Compound  Case  Theory  Remark  Phonon thermal conductivity at 300 K and a defect density of 1 × 10²¹ cm⁻³ [W/mK]
4H-SiC  Ca_{Si} center, 4H polytype, quasi-cubic (k) Si site, charge +1, 3 unpaired electrons, no free-carrier scattering, averaged over directions  PBEsol (partly with r2SCAN force constants) + T-matrix and Boltzmann transport  the same calculation in r2SCAN missed its lab check on dopants that give free carriers; the defect's scattering is probably a little low; leaves out scattering by the defect's spin or reorientation; rough, as it's largely extrapolated to long waves; from a small supercell, whose images affect the defect strongly  49.6